With learned potential, on a structure that it relaxed and DFT didn't, we obtain for the (101) surface of FeZn (P4/mmm) (slab: large) an adsorption energy of COOH by a learned potential, on a structure that it relaxed and DFT didn't of -0.66 eV, an adsorption energy of HCOO by a learned potential, on a structure that it relaxed and DFT didn't of -1.49 eV and an adsorption energy of COOH less that of HCOO by a learned potential, on a structure that it relaxed and DFT didn't of 0.83 eV. With learned potential, on a structure that it relaxed and DFT didn't, we obtain for the (10-1) surface of Ni5O6 (C2/m) (slab: large) an adsorption energy of COOH by a learned potential, on a structure that it relaxed and DFT didn't of -1.91 eV, an adsorption energy of HCOO by a learned potential, on a structure that it relaxed and DFT didn't of -0.50 eV and an adsorption energy of COOH less that of HCOO by a learned potential, on a structure that it relaxed and DFT didn't of -1.404 eV.